Computed values

clean Ru(0001) surface, reaction [C5H14NSi]* + Ta(NtBu)(NMe2)3 → NMe2* + [C5H14NSi]Ta(NtBu)(NMe2)2* (Ta(NtBu)(NMe2)3 = (tert-butylimido)tris(dimethylamido)tantalum) at a full inhibitor layer of (dimethylamino)trimethylsilane (bound by SiMe3(NMe2) → SiC5H14N* + ½ H2; 1.9 per nm²), 1.57 nm² cell, gas at 10 Pa by transition-state theory on rev-vdW-DF2//r²SCAN+rVV10 (remark: not checked against measurements; from a constrained structure, not a true saddle; with estimated vibrations) -> log10 of the rate constant of the reaction from the adsorbed state in s⁻¹ (250 °C) -16.6
alpha-Al₂O₃, La_Al–Hᵢ center, charge +1, C1 symmetry by r2SCAN -> bond length H-O (at the defect) 0.984 Å, distance H···O (to the nearest acceptor that the defect's H faces) 1.779 Å, net spin moment 0 μB
amorphous InGaZnO4 of low density (4.75 g/cm³), O atom (bonded to 1 In and 2 Ga; 3.02 Å from the defect) at interstitial H (charge -1; as a hydroxyl; nearest metals Ga at 2.5 Å, Zn at 2.5 Å, Ga at 2.9 Å, Zn at 2.9 Å and Zn at 3.2 Å) by r2SCAN (remark: such values missed their lab check; a learned potential made the glass; metals trap two of the electrons, and in HSE06 such forms are almost never as stable as charge +1; includes a lasting rearrangement of the glass) -> quadrupole coupling C_Q of ¹⁷O 5.32 MHz, field-gradient asymmetry η 0.61
a single Cu adatom on Cu(100) with Mg in a quarter of its top layer by PBEsol (remark: not checked against measurements; the adatom is metastable, as it's lower once it enters or rearranges the surface; the added element's arrangement is assumed) -> hopping diffusion barrier in the easiest direction 0.598 eV, barrier for exchange with a surface atom 0.392 eV